DFT results

Within r2SCAN+U, triclinic Fe2Ti3V(PO4)6 in P1 is found to have a net magnetic moment of 0.14 μB/atom.

Within r²SCAN, tetragonal Pt5AlSb in P4/mmm is found to have a permittivity at 633 nm (ε1) of -4.6 and a permittivity at 633 nm (ε2) of 38.

orthorhombic BaCu2Ge in Pmmn was studied in r²SCAN, where its interband ε2 (0.5 eV) equals 13, its interband ε2 (0.75 eV) equals 23, its interband ε2 (1 eV) equals 21, its interband ε2 (1.25 eV) equals 20, its interband ε2 (1.5 eV) equals 17 and its interband ε2 (2 eV) equals 17.

Within r²SCAN, orthorhombic La2PdAu in Amm2 is found to have a colour CIELAB (L*) of 74, a colour CIELAB (a*) of 0.00, a colour CIELAB (b*) of 7 and a colour CIELAB (C*) of 7.

Within r²SCAN, orthorhombic Rh2SiSb in Pmn21 is found to have an electrons per atom (filled shells, Rh 4d) of 8.4, a band centre from the Fermi level (filled shells, Rh 4d) of -3.08 eV, an electrons per atom (filled shells, Si 3p) of 2.6, a band centre from the Fermi level (filled shells, Si 3p) of -3.93 eV, an electrons per atom (filled shells, Sb 5s) of 1.5 and a band centre from the Fermi level (filled shells, Sb 5s) of -10.37 eV.

monoclinic Ba3RhIn in C2/m was studied in r²SCAN, where its volume equals 39.4 Å³/atom.

Within r2SCAN+U, trigonal MnPaAsO6 in P-31c is found to have a volume of 12.2 Å³/atom.

orthorhombic Au14InSb in Amm2 was studied in r²SCAN, where its states at the Fermi level equals 0.29 per eV per atom.

Within r²SCAN, rhombohedral Mg16IrAl12 in R3m is found to have a mean Bader basin volume (Mg) of 7.9 Å³, a mean Bader basin volume (Ir) of 39.1 Å³ and a mean Bader basin volume (Al) of 32.5 Å³.

orthorhombic Zr4IrPd in Cmmm was studied in r²SCAN, where its nearest neighbours (Zr–Ir) equals 2.86 Å and its nearest neighbours (Zr–Pd) equals 2.87 Å.

monoclinic Ag3RuF7 in Cm was studied in r²SCAN, where its electrons per atom (filled shells, Ag 4d) equals 9.9, its band centre from the valence band top (filled shells, Ag 4d) equals -1.64 eV, its electrons per atom (filled shells, Ru 4d) equals 5.7, its band centre from the valence band top (filled shells, Ru 4d) equals -2.92 eV, its electrons per atom (filled shells, F 2p) equals 5.6 and its band centre from the valence band top (filled shells, F 2p) equals -4.91 eV.

orthorhombic Li4SrBr6 in Cmcm was studied in HSE, where its theoretical least direct gap equals 5.78 eV, its theoretical band gap with spin-orbit coupling equals 5.49 eV and its theoretical least direct gap with spin-orbit coupling equals 5.69 eV.